DFT results

crystal  symmetry  method  calculated direct gap Eg^dir [eV]
monoclinic Cd2Li3O6Sb  C2/m  r2SCAN meta-GGA  2.82